| crystal | space group | system | theory | remark | result |
|---|---|---|---|---|---|
| CdMgTe₂ | R3m, #160 | Bi replacing Mg (site 1 of 2), 1 in 8 | DFT (r2SCAN) | - | total spin magnetic moment of the cell 1 μ_B; highest spin moment of any atom 0.419 μ_B |
| Ba₃NiO₄ | R3̄c, #167 | N replacing O (next to 6 Ba), 1 in 16 | r²SCAN+rVV10 | - | total spin magnetic moment of the cell 9 μ_B; highest spin moment of any atom 1.412 μ_B |
| HfO₁₀Y₄Zr | P1̄, #2 | N replacing O (site 4 of 5), 1 in 20 | r²SCAN+D3(BJ)-ATM | - | total spin magnetic moment of the cell 1 μ_B; highest spin moment of any atom 0.715 μ_B |
| KRhTe₂ | R3m, #160 | Mn replacing Rh, 1 in 7 | MS0 | - | total spin magnetic moment of the cell 4 μ_B; highest spin moment of any atom 4.080 μ_B |
| AlK₃O₃ | C2/m, #12 | Cd replacing Al, 1 in 4 | DFT (PBEsol) | - | total spin magnetic moment of the cell 1 μ_B; highest spin moment of any atom 0.274 μ_B |
| Rb2CdSn | Cmcm | neutral Rb interstitial, 32-atom cell | HSE12 | doubtful | total spin magnetic moment of the cell 1 μ_B |
| Br₆HfV | P3̄1m, #162 | neutral interstitial Li, 24-atom cell | DFT (r2SCAN) | - | total spin magnetic moment of the cell 7.998 μ_B; highest spin moment of any atom 2.478 μ_B |
| Ca2Al2O5 | Fmmm | Zn substituting for Al (4-fold site), 1 in 8 | DFT (PBEsol) | doubtful: the moment doesn't fit the electron count, so bands are partly filled on this k-mesh | total spin magnetic moment of the cell 0.769 μ_B; highest spin moment of any atom 0.091 μ_B |
| Al₅As₅InP | P3m1, #156 | Cd replacing In, 1 in 4 | DFT (r2SCAN) | doubtful: the moment doesn't fit the electron count, so bands are partly filled on this k-mesh | total spin magnetic moment of the cell 0.556 μ_B; highest spin moment of any atom 0.092 μ_B |
| Cl₄Cs₂F₂Se | I4/mmm, #139 | O replacing Cl, 1 in 16 | DFT (PBEsol) | - | total spin magnetic moment of the cell 1 μ_B; highest spin moment of any atom 0.279 μ_B |
| LiAuS2 | C2/m | P substituting for S, 12.5% P | hybrid DFT (HSE06) | doubtful | total spin magnetic moment of the cell 0.010 μ_B; highest spin moment of any atom 0.018 μ_B |
| stannite CdCu₂S₄Sn | I4̄2m, #121 | As replacing Cd, 1 in 4 | DFT (r2SCAN) | doubtful | total spin magnetic moment of the cell 0.184 μ_B; highest spin moment of any atom 0.039 μ_B |
| Cr₂MnO₈Sr | P3̄, #147 | W replacing Cr, 1 in 6 | DFT (r2SCAN) | not the ground state | total spin magnetic moment of the cell 15 μ_B; highest spin moment of any atom 4.104 μ_B |
| BaFeTeO6 | P312 | neutral Te interstitial, 27-atom cell | SCAN+rVV10 | - | total spin magnetic moment of the cell 14 μ_B; highest spin moment of any atom 4.053 μ_B |
| S₃Y₂ | Pnma, #62 | As replacing S (5-fold site), 8.33% As | GAM | - | total spin magnetic moment of the cell 1 μ_B; highest spin moment of any atom 0.300 μ_B |
| vacancy-ordered double perovskite Cl₆Cs₂Te | - | neutral Te-on-Cl antisite, 36-atom cell | DFT (r2SCAN) | - | total spin magnetic moment of the cell 1 μ_B; highest spin moment of any atom 0.460 μ_B |
| Rb2MnCl4 | I4/mmm | Br substituting for Cl (next to 1 Mn), 1 in 16 | DFT (r2SCAN) | - | total spin magnetic moment of the cell 0.000 μ_B; highest spin moment of any atom 4.516 μ_B |
| cubic double perovskite AlNbO₆Sr₂ | - | Ge replacing Al, 1 in 4 | DFT (r2SCAN) | doubtful | total spin magnetic moment of the cell 0.333 μ_B; highest spin moment of any atom 0.098 μ_B |
| In2TiF6 | C2/m | O substituting for F (site 1 of 2), 1 in 18 | DFT (r2SCAN) | - | total spin magnetic moment of the cell 1 μ_B; highest spin moment of any atom 0.266 μ_B |
| Ba₂O₆RuTa | Fm3̄m, #225 | In replacing Ta, 1 in 4 | hybrid DFT (HSE06) | - | total spin magnetic moment of the cell 6 μ_B; highest spin moment of any atom 1.258 μ_B |
| Ga₂O₄Zn spinel | - | Ni replacing Zn, 1 in 4 | DFT (r2SCAN) | - | total spin magnetic moment of the cell 2 μ_B; highest spin moment of any atom 1.619 μ_B |
| orthorhombic O₃SnSr | Pnma, #62 | Ag replacing Sr, 1 in 8 | r²SCAN+D3(BJ)-ATM | - | total spin magnetic moment of the cell 1 μ_B; highest spin moment of any atom 0.373 μ_B |
| Ca₂I₆Mn | - | Te replacing I in a sheet, 1 in 24 | vdW-DF-C09 | - | total spin magnetic moment of the cell 19 μ_B; highest spin moment of any atom 4.608 μ_B |
| AuCuGa2O4 | P-6m2 | Pt substituting for Cu, 1 in 4 | DFT (PBEsol) | doubtful: the moment doesn't fit the electron count, so bands are partly filled on this k-mesh | total spin magnetic moment of the cell 0.827 μ_B; highest spin moment of any atom 0.173 μ_B |